DFT results

formula  symmetry  theory  result
C10H15AuClOP  P-1  r2SCAN+rVV10  P 3p electron count per atom (filled states) 2.3; occupied P 3p band center relative to the valence band maximum -4.61 eV; O 2p electron count per atom (filled states) 4.9; occupied O 2p band center relative to the valence band maximum -4.62 eV; Cl 3p electron count per atom (filled states) 5.6; occupied Cl 3p band center relative to the valence band maximum -2.04 eV
BaPdAuGa2  P4/nmm  r²SCAN  Ba 5p electron count per atom (filled states) 5.9; occupied Ba 5p band center relative to the Fermi level -13.47 eV; Pd 4d electron count per atom (filled states) 9.4; occupied Pd 4d band center relative to the Fermi level -3.22 eV; Au 5d electron count per atom (filled states) 9.6; occupied Au 5d band center relative to the Fermi level -4.86 eV
Co2La2O7  I-4  r2SCAN+U  La 5d electron count per atom (filled states) 1.1; occupied La 5d band center relative to the valence band maximum -2.75 eV; La 4f electron count per atom (filled states) 0.2; occupied La 4f band center relative to the valence band maximum -1.81 eV; Co 3d electron count per atom (filled states) 6.8; occupied Co 3d band center relative to the valence band maximum -4.41 eV
Ir2ScYGe4  Immm  r²SCAN  Y 4d electron count per atom (filled states) 2.0; occupied Y 4d band center relative to the Fermi level -2.63 eV; Sc 3d electron count per atom (filled states) 1.9; occupied Sc 3d band center relative to the Fermi level -2.31 eV; Ir 5d electron count per atom (filled states) 8.1; occupied Ir 5d band center relative to the Fermi level -3.31 eV